{"formula": "Co", "sg": "P63/mmc", "case": "substitutional Cr solute on the Co site at the core of a basal-slip ⟨a⟩ edge dislocation, dislocation with 1/3⟨11-20⟩ Burgers vector on the (0001) slip plane, line parallel to ⟨1-100⟩, supercell length 8.7 Å per defect along the line", "xc": "RPBE", "distance from Cr to its nearest atom (in the bulk) [Å]": 2.51, "Löwdin charge of Cr (in the bulk) [e]": 0.24, "Hirshfeld moment of Cr (in the bulk) [μB]": 2.33}
{"formula": "Mo", "sg": "Im-3m", "case": "Mo-site Cr impurity at the screw dislocation (b = 1/2⟨111⟩), b = 1/2⟨111⟩, ξ ∥ ⟨111⟩, defect repeated periodically every 8.1 Å along the line", "xc": "PBEsol", "distance from Cr to its nearest atom (in the bulk) [Å]": 2.68, "Löwdin charge of Cr (in the bulk) [e]": 0.32}
{"formula": "Si", "sg": "Fd-3m", "case": "Cr interstitial at the perfect screw dislocation, Burgers vector 1/2⟨110⟩, line along ⟨110⟩, core structure: glide set, reconstructed with a double period, one defect per 15.4 Å of line", "xc": "r2SCAN", "distance from Cr to its nearest atom (at the core, charge +1) [Å]": 2.66, "Löwdin charge of Cr (at the core, charge +1) [e]": 0.79, "Hirshfeld moment of Cr (at the core, charge +1) [μB]": 3.89, "distance of its best site from the core's centre (charge +1) [Å]": 1.3, "excess Voronoi volume of its best site in the clean core (charge +1) [%]": 4.7}
{"formula": "GaN", "sg": "P63mc", "case": "Cr replacing Ga at a screw-type threading dislocation with a c-type Burgers vector, b = [0001], u = [0001], lowest-energy core of those found, linear defect density 1/(10.4 Å)", "xc": "r2SCAN", "remark": "an electronic state is unsure", "distance from Cr to its nearest atom (at the core, charge +1) [Å]": 1.77, "Löwdin charge of Cr (at the core, charge +1) [e]": 0.98, "Hirshfeld moment of Cr (at the core, charge +1) [μB]": 1.95, "distance of its best site from the core's centre (charge +1) [Å]": 1.7, "excess Voronoi volume of its best site in the clean core (charge +1) [%]": 7.6}
{"formula": "Rh", "sg": "Fm-3m", "case": "Cr solute substituting for Rh at the edge dislocation with Burgers vector 1/2⟨110⟩, dislocation with b = 1/2⟨110⟩ lying along ⟨112⟩ in the (111) slip plane, defect–image distance 9.3 Å along the line", "xc": "PBEsol", "distance from Cr to its nearest atom (in the bulk) [Å]": 2.63, "Löwdin charge of Cr (in the bulk) [e]": 0.39, "Hirshfeld moment of Cr (in the bulk) [μB]": 0.74}